First-principles data

1. Ruddlesden-Popper-type Ba2ZrO4, (001) film biaxially strained by 0%, I4/mmm structure, indexed on the parent RP cell with a ≤ b, single domain, clamped at constant strain, 0 K: r2SCAN+rVV10 with PBEsol's Born charges and ε∞ (remark: not checked against measurements; functionals give different space groups) out-of-plane εr between E = −1 and +1 MV/cm 19.7, P(1 MV/cm) − P(0) along the film normal 1.65 μC cm⁻², out-of-plane Wst at 1 MV/cm 0.83 J/cm³
2. rutile TiO2 with 1 Si for Ti in 8 formula units, (101) film clamped to the lattice of MoO2, space group P1, the ideal rutile cell's axes, single domain at 0 K and fixed strain: DFT (PBEsol) (remark: the same calculation in r2SCAN+rVV10 missed its lab check; the cell is polar, so this may be a frozen ferroelectric's response; undoped rutile TiO2 comes out much too soft) out-of-plane εr between E = −1 and +1 MV/cm 60.4, change in out-of-plane polarization from 0 to 1 MV/cm, for the stiffer sign of the field 5.22 μC cm⁻², electrostatic energy density stored at 1 MV/cm in the dielectrically stiffer direction along the film normal 2.60 J/cm³
3. perovskite-type CaZrO3, +1% biaxially strained (001) film, P21/m structure, pseudo-cubic axes a ≤ b, single-domain fixed-strain response at 0 K: DFT (PBEsol) (remark: not checked against measurements) out-of-plane εr between E = −1 and +1 MV/cm 29.7, P(1 MV/cm) − P(0) along the film normal 2.54 μC cm⁻², out-of-plane Wst at 1 MV/cm 1.27 J/cm³
4. rutile TiO2, (101) film clamped to the lattice of IrO2, space group P21/c, the ideal rutile cell's axes, single domain at 0 K and fixed strain: r2SCAN+rVV10 with PBEsol's Born charges and ε∞ (remark: this method missed its lab check; undoped rutile TiO2 comes out much too soft) out-of-plane εr between E = −1 and +1 MV/cm 255, P(1 MV/cm) − P(0) along the film normal 22.45 μC cm⁻², out-of-plane Wst at 1 MV/cm 9.91 J/cm³
5. La-doped anatase TiO2 with 1 La on the Ti sublattice and 1 H at interstitial sites per 16 f.u., lowest arrangement found, stress-free, space group Pm, the ideal anatase cell's axes a ≤ b, single domain at 0 K and fixed strain: r2SCAN+rVV10 with PBEsol's Born charges and ε∞ (remark: this method missed its lab check) large-signal permittivity along b over ±1 MV/cm 49.9, P_ind along b at 1 MV/cm 4.33 μC cm⁻², stored energy density at 1 MV/cm along the b axis 2.15 J/cm³
6. anatase cell of 8 TiO2 units in which barium replaces 1 of the titanium atoms and 1 oxygen atom is missing, T = 0 K, single domain, strain fixed at the zero-stress geometry, most favorable configuration found, SG Cm, ideal anatase cell axes, a ≤ b: DFT-LDA (remark: the same calculation in r2SCAN+rVV10 missed its lab check; the anatase cell is probably only metastable; the anatase cell is partly reconstructed; functionals give different space groups; the cell is polar, so this may be a frozen ferroelectric's response) large-signal permittivity along a over ±1 MV/cm 54.7, field-induced polarization along a at 1 MV/cm 4.75 μC cm⁻², a-axis stored energy density U at 1 MV/cm 2.23 J/cm³
7. BaTiO3 (perovskite, 8 f.u. cell, 5 Zr in place of Ti), one quasi-random cell, stress-free, space group Pm, pseudocubic axes a ≤ b ≤ c, single domain at 0 K and fixed strain: DFT (PBEsol) (remark: not checked against measurements; functionals give different space groups; the cell is polar, so this may be a frozen ferroelectric's response) large-signal permittivity along a over ±1 MV/cm 96.5, field-induced polarization along a at 1 MV/cm 8.46 μC cm⁻², a-axis stored energy density U at 1 MV/cm 3.93 J/cm³
8. SrTiO3 (perovskite, 8 f.u. cell, 4 Ca in place of Sr), one quasi-random cell, (110) film clamped to the lattice of SrRuO3, space group Pm, pseudocubic axes a ≤ b, single domain at 0 K and fixed strain: DFT-LDA (remark: the same calculation in r2SCAN+rVV10 missed its lab check; the perovskite cell's tilts and polarity may come from its cation order; functionals give different space groups; for one orientation of the dopants; seems to include a switch that may be irreversible; the cell is polar, so this may be a frozen ferroelectric's response; omits the quantum motion that keeps real SrTiO3 non-polar) out-of-plane εr between E = −1 and +1 MV/cm 136, change in out-of-plane polarization from 0 to 1 MV/cm, for the stiffer sign of the field 8.93 μC cm⁻², electrostatic energy density stored at 1 MV/cm in the dielectrically stiffer direction along the film normal 4.16 J/cm³